Q: What does LAK give for rock salt YAs (geometry optimized at the r²SCAN level)?
A: The Fermi velocity averaged over the Fermi surface is 5.65 ×10⁵ m/s.

Q: What does r²SCAN give for rhombohedral B$_{13}$C$_{2}$ (geometry optimized at the r²SCAN level)?
A: The Fermi velocity averaged over the Fermi surface is 3.96 ×10⁵ m/s.

Q: What does HSE give for Li2BaSi (space group Pmmn) (r2SCAN structure, axes a < c < b) (remark: its Fermi surface is small, so slight doping could change this greatly)?
A: The Fermi velocity averaged over the Fermi surface is 2.50 ×10⁵ m/s.

Task: estimate the GGA-PBEsol result for Ni3Si (space group Pm-3m) (r2SCAN structure).
Answer: Fermi velocity averaged over the Fermi surface 1.78 ×10⁵ m/s